Simulation summary

Cu5Sn (F-43m) was studied in LAK, where its average DOS within approximately ±0.4 eV of the Fermi level equals 0.374 states/eV per atom.
Zr2PdAl3 (P63/mmc) was studied in r2SCAN+D3(BJ)-ATM+SOC, where its average DOS within approximately ±0.4 eV of the Fermi level equals 0.806 states/eV per atom.
Within r2SCAN, a Rh atom occupying a Co lattice site (Rh_Co) in CoMn3 (P4/mmm, #123) (sublattice concentration 1/8) (remark: doubtful) is found to have an average DOS within approximately ±0.4 eV of the Fermi level of 0.449 states/eV per atom, a spin polarization around the Fermi energy of 12.05 %, a net spin magnetisation per cell of 39.95 Bohr magnetons and a largest local spin magnetic moment μ_spin of 3.654 Bohr magnetons.
Al4Ge2LaNi (R-3m, #166) was studied in rev-vdW-DF2, where its average DOS within approximately ±0.4 eV of the Fermi level equals 0.254 states/eV per atom.
A neutral P-site vacancy (V_P) in PSnSr4 (P4/mmm, #123) (24-atom supercell) was studied in r2SCAN, where its average DOS within approximately ±0.4 eV of the Fermi level equals 0.460 states/eV per atom.
A S atom occupying a Se lattice site (S_Se) (site 1 of 2) in SbSc5Se4 (C2/m, #12) (sublattice concentration 1/12) was studied in PBEsol, where its average DOS within approximately ±0.4 eV of the Fermi level equals 0.539 states/eV per atom.
CoIr3Si2 (Pmc21, #26) was studied in LDA, where its average DOS within approximately ±0.4 eV of the Fermi level equals 0.718 states/eV per atom, its spin polarization around the Fermi energy equals -5.39 % and its largest local spin magnetic moment μ_spin equals 0.398 Bohr magnetons.
AgAu3Cu2Sn2 (Pm) was studied in HISS, where its average DOS within approximately ±0.4 eV of the Fermi level equals 0.253 states/eV per atom.
VSe (Pnma) was studied in PBEsol, where its average DOS within approximately ±0.4 eV of the Fermi level equals 0.897 states/eV per atom.
AgPd5Si (P4/mmm, #123) was studied in r2SCAN, where its average DOS within approximately ±0.4 eV of the Fermi level equals 0.467 states/eV per atom.
A neutral Se-site vacancy (V_Se) (site 2 of 2) in La6PtS2Se3 (P-1, #2) (36-atom supercell) was studied in r2SCAN, where its average DOS within approximately ±0.4 eV of the Fermi level equals 0.643 states/eV per atom.
Within HSE12s, Co3Ge8Ni (C2, #5) is found to have an average DOS within approximately ±0.4 eV of the Fermi level of 0.239 states/eV per atom.
Within HSE06, C substituting for N (site 5 of 7) in Hf4Ti3N7 (R3m) (14.3% C) is found to have an average DOS within approximately ±0.4 eV of the Fermi level of 0.259 states/eV per atom.
A Sn atom occupying a Mg lattice site (Sn_Mg) (next to 6 Mg and 8 Sc) in AlMg5Sc6 (Cmmm, #65) (sublattice concentration 1/15) was studied in TM, where its average DOS within approximately ±0.4 eV of the Fermi level equals 0.890 states/eV per atom.
Within GAM, a neutral Sr-site vacancy (V_Sr) (site 1 of 2) in Sb5Sr8Te (I-4, #82) (28-atom supercell) is found to have an average DOS within approximately ±0.4 eV of the Fermi level of 0.680 states/eV per atom.
A neutral O vacancy (next to 2 Ru) in Ba4TaRu3O12 (R-3m) (40-atom cell) was studied in r2SCAN, where its average DOS within approximately ±0.4 eV of the Fermi level equals 0.276 states/eV per atom, its spin polarization around the Fermi energy equals -67.56 %, its net spin magnetisation per cell equals 6 Bohr magnetons and its largest local spin magnetic moment μ_spin equals 1.117 Bohr magnetons.
Within optB88-vdW, FLa4P3 (Cmmm, #65) is found to have an average DOS within approximately ±0.4 eV of the Fermi level of 0.387 states/eV per atom.
Within r2SCAN+rVV10, an As atom occupying a Fe lattice site (As_Fe) (site 2 of 2) in 6H-BaFeO3 (P63/mmc, #194) (sublattice concentration 1/6) is found to have an average DOS within approximately ±0.4 eV of the Fermi level of 0.198 states/eV per atom, a spin polarization around the Fermi energy of -94.18 %, a net spin magnetisation per cell of 17 Bohr magnetons and a largest local spin magnetic moment μ_spin of 3.844 Bohr magnetons.
A neutral Al vacancy (next to 10 Al and 2 Au) in AuAl7 (Fm-3m) (64-atom cell) was studied in HSE06 (remark: doubtful), where its average DOS within approximately ±0.4 eV of the Fermi level equals 0.331 states/eV per atom.
Within SCAN, Rh2ScSi2 (I4/mmm, #139) is found to have an average DOS within approximately ±0.4 eV of the Fermi level of 0.388 states/eV per atom.
A neutral As-on-B antisite defect (As_B) in AsB2Ta3 (P63/mmc, #194) (36-atom supercell) was studied in N12, where its average DOS within approximately ±0.4 eV of the Fermi level equals 0.243 states/eV per atom.
Within r2SCAN, Ge2Si7Sn3 (Cm, #8) (remark: doubtful: the average over energy may be far from the value at the Fermi level itself, and can even change the other way) is found to have an average DOS within approximately ±0.4 eV of the Fermi level of 0.083 states/eV per atom.
Within HSE06, a neutral N-site vacancy (V_N) (site 2 of 3) in MgN5Ti4 (Immm, #71) (50-atom supercell) is found to have an average DOS within approximately ±0.4 eV of the Fermi level of 0.249 states/eV per atom.
Within r2SCAN, a Cd atom occupying an Al lattice site (Cd_Al) in AlC3Y3 (Pmma, #51) (sublattice concentration 1/4) is found to have an average DOS within approximately ±0.4 eV of the Fermi level of 0.293 states/eV per atom.